DFT results

InGaAl2O6 in Cm (biaxially strained by -3% in the (010) plane) was studied in SevenNet-0 (machine-learned potential), where its energy relative to the unstrained cell equals 18.24 meV/atom and its mean in-plane stress, positive in tension equals -8.775 GPa.